First-principles data

With HSE06, we obtain for NiRhCu₈ (P2/m, no. 10) a calculated band gap of 0.00 eV. Calculations on MgCu₂SnTe₄ (I4̄2m, no. 121) with HSE06 (remark: doubtful) yield an electron effective mass of 0.12 electron masses. With r2SCAN-L, we obtain for Zr₅Ru₃ (P4/mmm, no. 123) (-2.25% strain applied along the [110] axis) a volume of 18.6 Å³ per atom. With PBEsol, we obtain for RbY2InS4 (P-6m2) (+1% biaxial strain in the (11-20) plane) an energy relative to the unstrained cell of 1.490 meV/atom and a mean in-plane stress, positive in tension of 0.931 GPa.